{"compound": "Cd2SnO4", "space_group": "Pbam", "system": "Rh substituting for Cd, 1 in 8", "method": "TM", "net spin moment of the cell [μB]": 2.938, "largest spin moment on one atom [μB]": 2.208}
{"compound": "CsNaPH", "space_group": "P3m1, #156", "system": "Ge at the P position, dopant: Ge, 25%", "method": "PBEsol+D3", "net spin moment of the cell [μB]": 1, "largest spin moment on one atom [μB]": 0.143}
{"compound": "BaV3O8", "space_group": "P21/m, #11", "system": "Pd at the vanadium position (site 3 of 3), 1 of 12 replaced", "method": "r2SCAN+D3(BJ)", "net spin moment of the cell [μB]": 3, "largest spin moment on one atom [μB]": 0.685}
{"compound": "InRhF6", "space_group": "R-3, #148", "system": "Co at the Rh position, 1 of 4 replaced", "method": "LDA+U", "net spin moment of the cell [μB]": 4, "largest spin moment on one atom [μB]": 3.027}
{"compound": "monoclinic BaCO3", "space_group": "P21/m", "system": "neutral Cu interstitial, 40-atom cell", "method": "DFT-r2SCAN", "net spin moment of the cell [μB]": 1, "largest spin moment on one atom [μB]": 0.314}
{"compound": "cadmium cyanamide (CdCN2)", "space_group": "R-3m, #166", "system": "Pt at the Cd position, 1 of 16 replaced", "method": "AM05", "net spin moment of the cell [μB]": 1.998, "largest spin moment on one atom [μB]": 1.088}
{"compound": "spinel FeV2O4", "system": "Cd at the vanadium position, 1 of 8 replaced", "method": "DFT-HSE06", "net spin moment of the cell [μB]": 3}
{"compound": "GeSi2", "space_group": "Pmna, #53", "system": "Co at the Si position (next to 4 Si), 1 of 16 replaced", "method": "CAM-B3LYP", "remark": "doubtful", "net spin moment of the cell [μB]": 0.500, "largest spin moment on one atom [μB]": 0.812}
{"compound": "magnesium orthotitanate (Mg2TiO4)", "space_group": "Pbam, #55", "system": "vanadium at the Ti position, 1 of 4 replaced", "method": "DFT-PBEsol", "net spin moment of the cell [μB]": 1, "largest spin moment on one atom [μB]": 0.779}
{"compound": "triiron aluminide (Fe3Al)", "space_group": "Fm-3m, #225", "system": "Zn at the Fe position (next to 8 Fe), 1 of 24 replaced", "method": "DFT-r2SCAN", "remark": "doubtful", "net spin moment of the cell [μB]": 56.62}
{"compound": "sodium tetrathiotantalate (Na3TaS4)", "space_group": "I-42m, #121", "system": "Mg at the Na position (site 1 of 2), 1 of 15 replaced", "method": "r2SCAN+D3(BJ)-ATM", "net spin moment of the cell [μB]": 0.999, "largest spin moment on one atom [μB]": 0.131}
{"compound": "hexagonal lithium peroxide", "system": "Ti at the Li position (site 2 of 2), 1 of 16 replaced", "method": "TASK", "net spin moment of the cell [μB]": 3, "largest spin moment on one atom [μB]": 0.440}
{"compound": "iron trigallide (FeGa3)", "space_group": "P42/mnm, #136", "system": "Mn at the Ga position (3-fold site), 1 of 24 replaced", "method": "DFT (LDA)", "net spin moment of the cell [μB]": 4, "largest spin moment on one atom [μB]": 3.455}
{"compound": "In4Ga3BP8", "space_group": "P2, #3", "system": "neutral In-site vacancy (site 2 of 4), 32-atom simulation cell", "method": "DD-r2SCANH", "remark": "doubtful", "net spin moment of the cell [μB]": 1}
{"compound": "Zn2V3O8", "space_group": "C2/m, #12", "system": "Sb at the vanadium position (site 1 of 2), 1 of 6 replaced", "method": "mBEEF", "net spin moment of the cell [μB]": 6, "largest spin moment on one atom [μB]": 1.839}
{"compound": "CsKNa2Te2", "space_group": "P4mm, #99", "system": "As at the Te position (site 2 of 2), 1 of 8 replaced", "method": "DFT-PBEsol", "net spin moment of the cell [μB]": 1, "largest spin moment on one atom [μB]": 0.313}